HSE06 predicts that Gd on Li's site in ferroelectric LiNbO3 (space group R3c) has a dNN(Gd–O) at q = +2 of 2.19 angstrom, a distance of the Gd atom from the lattice site, charge +2 of 0.41 angstrom, a dNN(Gd–O) at q = +1 of 2.19 angstrom and a distance of the Gd atom from the lattice site, charge +1 of 0.49 angstrom.

DD-RSH-CAM predicts that Gd on Al's site in rhombohedral LaAlO3 (space group R-3c) (remark: this charge state isn't settled) has a dNN(Gd–O) at q = +2 of 2.06 angstrom and a distance of the Gd atom from the lattice site, charge +2 of 0.13 angstrom.